With r²SCAN+rVV10, we obtain for a Pbcn HfO2 (110) slab in vacuum (4 cation layers) (indexed on a 4.9 × 5.7 × 5.2 Å cell, with 3 H2O taken up on each face per 39 Å² cell) (remark: this method missed its lab check) a surface energy per unit area (mean of both faces, relative to the crystal and free H2O at 0 K) of -0.3 J m-2 and an adsorption energy per H2O relative to the bare film (negative if favorable) of -1.691 eV.
Calculations on a Zn atom (neighbours O at 1.86, 1.94 and 2.24 Å; H at 1.69 Å; nearest metal Ga at 2.77 Å; 1.69 Å from the defect) at an O vacancy holding one H (charge 0; as H on metal; the missing O was bonded to 1 In and 3 Zn; nearest metals Zn at 1.7 Å, In at 1.9 Å, Zn at 2.1 Å, Zn at 2.6 Å and Zn at 3.5 Å) in In-Ga-Zn oxide (amorphous, 1:1:2 metal atomic ratio) with LAK on r²SCAN geometries (remark: not checked against measurements; a learned potential made the glass; it may ionize in a larger cell; the isotropic part lacks core polarization; this form is never the stable one in HSE06) yield a Fermi contact term a_iso for ⁶⁷Zn of -24.5 MHz, a smallest-magnitude principal component of the zinc-67 hyperfine interaction of -18.5 MHz, a ⁶⁷Zn hyperfine principal value (intermediate in magnitude) of -25.2 MHz and a ⁶⁷Zn hyperfine principal value (largest in magnitude) of -29.8 MHz.
Calculations on an In atom (neighbours O at 2.00, 2.05, 2.07 and 2.11 Å; nearest metal In at 3.16 Å; 2.55 Å from the defect) at interstitial H (charge +1; as a hydroxyl; nearest metals In at 2.6 Å, In at 2.7 Å, Ga at 2.8 Å, In at 2.8 Å and Ga at 2.9 Å) in amorphous In-Ga oxide (In:Ga = 1:1) with r²SCAN (remark: not checked against measurements; a learned potential made the glass; without the cell's charged background, about 0.2 eV higher per unit of positive charge; with the core hole its sign may differ) yield an In 1s binding energy shift without final-state effects, relative to the In average in the defect-free film of 0.08 eV and an initial-state In 1s core-level shift (CLS) from the same atom's binding energy in the pristine structure of 0.57 eV.
With transition-state theory on HSE06-D3(BJ)//r²SCAN+rVV10, we obtain for MoO2Cl2 adsorbed on a full inhibitor layer of hexamethyldisilazane (bound by SiMe3(NHSiMe3) + H* → SiC3H9* + SiC3H11N; 2.8 per nm²), less one molecule per cell, on amorphous SiO2 surface with an OH density of 4.1 nm⁻² (1.45 nm² cell) (remark: not checked against measurements; one patch of a glass that a learned potential made; the slab has a lower form; with estimated vibrations) a log10 of the molecular desorption rate constant in s⁻¹ at 250 °C of 11.4, a log10 of the molecular desorption rate constant in s⁻¹ at 400 °C of 12.5 and a log10 of the molecular desorption rate constant in s⁻¹ at 550 °C of 13.2.